Sn2S3Se, two-dimensional structure, +1.5% uniaxial strain along the shortest lattice vector / DFT (LDA) / ionization potential 6.46 eV
WMo2S4TeSe, two-dimensional structure, -3% in-plane biaxial strain / DFT-PBE (remark: doubtful) / ionization potential 4.81 eV
MoSeTe, sheet / hybrid DFT (HSE06) / ionization potential 5.34 eV
W2Se3S, two-dimensional structure, +3% uniaxial strain along the shortest lattice vector, other dimensions fixed / WC / ionization potential 5.40 eV